First-principles data

- layered hexagonal (held flat) GaN with Zn on 12.5% of the cation sites and Ge on 12.5% of the cation sites, stress-free, one quasi-random Ga36Zn6Ge6N48 cell: PBEsol (remark: not checked against measurements) energy relative to the wurtzite phase 426.5 meV per formula unit
- layered hexagonal (held flat) GaN with Ca on 8.33% of the cation sites and Nb on 4.17% of the cation sites, stress-free, one quasi-random Ga42Ca4Nb2N48 cell: r2SCAN (remark: not checked against measurements) energy relative to the wurtzite phase 381.2 meV per formula unit
- zb-Al0.75Sc0.25N with 4.17% As on the anion sublattice, fully relaxed, single Al36Sc12N46As2 SQS: r2SCAN (remark: not checked against measurements) energy relative to the wurtzite phase 105.5 meV per formula unit
- rock salt Zn0.67Mg0.33O with Li on 4.17% of the cation sites and compensating vacancies on 2.08% of the O sites, stress-free, one quasi-random Zn30Mg16Li2O47 cell: LDA (remark: the same calculation in r2SCAN+rVV10 missed its lab check) energy relative to the wurtzite phase 14.6 meV per formula unit
- Mg/Sn co-doped rocksalt AlN with 16.7% Mg and 16.7% Sn on the cation sites, fully relaxed, single Al32Mg8Sn8N48 SQS: HSE06 on r2SCAN+rVV10 geometries (remark: the same calculation in r2SCAN+rVV10 missed its lab check) energy relative to the wurtzite phase 295.5 meV per formula unit
- zinc blende BeO with Mg on 8.33% of the cation sites, stress-free, one quasi-random Be44Mg4O48 cell: LDA (remark: not checked against measurements) energy relative to the wurtzite phase 20.2 meV per formula unit
- Ca/Ti co-doped rocksalt Al0.67Sc0.33N with 2.08% Ca and 2.08% Ti on the cation sites, fully relaxed, single Al30Sc16TiCaN48 SQS: LDA (remark: the same calculation in r2SCAN+rVV10 missed its lab check) energy relative to the wurtzite phase 7.2 meV per formula unit
- beryllium and titanium co-doped AlN, hexagonal BN-like polymorph with planarity enforced, 25% and 25% of cation sites respectively, fully relaxed, single Al24Be12Ti12N48 SQS: r2SCAN+rVV10 (remark: not checked against measurements) energy relative to the wurtzite phase 104.6 meV per formula unit
- Al0.75Sc0.25N in the sodium chloride structure with Si occupying 2.08% of the cation positions and C occupying 2.08% of the anion positions, fully relaxed, single Al35Sc12SiCN47 SQS: r2SCAN (remark: the same calculation in r2SCAN+rVV10 missed its lab check) energy relative to the wurtzite phase 227.7 meV per formula unit
- layered hexagonal (held flat) AlN with B on 8.33% of the cation sites and La on 8.33% of the cation sites, stress-free, one quasi-random Al40B4La4N48 cell: LDA (remark: not checked against measurements) energy relative to the wurtzite phase 263.1 meV per formula unit
- Li/Hf co-doped rocksalt GaN with 12.5% Li and 25% Hf on the cation sites, fully relaxed, single Ga30Hf12Li6N48 SQS: PBEsol (remark: the same calculation in r2SCAN+rVV10 missed its lab check) energy relative to the wurtzite phase 249.5 meV per formula unit
- zinc and tin co-doped AlN, hexagonal BN-like polymorph with planarity enforced, 25% and 25% of cation sites respectively, fully relaxed, single Al24Zn12Sn12N48 SQS: LDA (remark: not checked against measurements) energy relative to the wurtzite phase 278.9 meV per formula unit